Q: What does r2SCAN+U give for GaNiTlO4 (Imma, no. 74)?
A: The m*_DOS (electrons) is 0.21 m_e, the effective density of states in the conduction band at room temperature is 2.4e+18 cm^-3, the splitting between the lowest CB and the next like-spin CB is 2.38 eV, the hole effective mass mh* is 2.5 m_e, the density of states effective mass of holes is 6.4 m_e and the VB effective density of states at room temperature is 4.1e+20 cm^-3.

Q: What does r2SCAN give for FeLi4H6 (Im-3m, no. 229)?
A: The m*_DOS (electrons) is 2.0 m_e, the effective density of states in the conduction band at room temperature is 7.1e+19 cm^-3, the gap to the next-higher conduction band is 0.00 eV, the hole effective mass mh* is 14 m_e, the density of states effective mass of holes is 20 m_e and the VB effective density of states at room temperature is 2.3e+21 cm^-3.

Q: What does r2SCAN+rVV10 give for Ba4PCl5 (Immm)?
A: The m*_DOS (electrons) is 1.2 m_e, the effective density of states in the conduction band at room temperature is 3.2e+19 cm^-3, the gap to the next-higher conduction band is 0.79 eV, the hole effective mass mh* is 4.4 m_e, the density of states effective mass of holes is 6.8 m_e and the VB effective density of states at room temperature is 4.5e+20 cm^-3.

Q: What does r2SCAN give for LiNaCO3 (P1, no. 1)?
A: The m*_DOS (electrons) is 0.75 m_e, the effective density of states in the conduction band at room temperature is 1.6e+19 cm^-3, the gap to the next-higher conduction band is 0.41 eV, the hole effective mass mh* is 10 m_e, the density of states effective mass of holes is 12 m_e and the VB effective density of states at room temperature is 9.9e+20 cm^-3.

Q: What does r2SCAN give for ScCoTe (F-43m, no. 216)?
A: The m*_DOS (electrons) is 5.3 m_e, the effective density of states in the conduction band at room temperature is 3.1e+20 cm^-3, the gap to the next-higher conduction band is 1.01 eV, the hole effective mass mh* is 0.56 m_e, the density of states effective mass of holes is 2.0 m_e and the VB effective density of states at room temperature is 7.3e+19 cm^-3.

Q: What does r2SCAN give for Rb2Pt(H2O2)(CN)4 (C2/c)?
A: The m*_DOS (electrons) is 1.9 m_e, the effective density of states in the conduction band at room temperature is 6.8e+19 cm^-3, the gap to the next-higher conduction band is 2.32 eV, the hole effective mass mh* is 0.57 m_e, the density of states effective mass of holes is 4.2 m_e and the VB effective density of states at room temperature is 2.2e+20 cm^-3.

Q: What does r2SCAN give for SnNaF5 (C2/c, no. 15)?
A: The m*_DOS (electrons) is 0.72 m_e, the effective density of states in the conduction band at room temperature is 1.5e+19 cm^-3, the gap to the next-higher conduction band is 2.17 eV, the hole effective mass mh* is 11 m_e, the density of states effective mass of holes is 9.5 m_e and the VB effective density of states at room temperature is 7.3e+20 cm^-3.

Task: estimate the r2SCAN+rVV10 result for SbPS4 (P21/m).
Answer: m*_DOS (electrons) 1.4 m_e, effective density of states in the conduction band at room temperature 4e+19 cm^-3, gap to the next-higher conduction band 0.25 eV, hole effective mass mh* 0.42 m_e, density of states effective mass of holes 2.0 m_e and VB effective density of states at room temperature 6.8e+19 cm^-3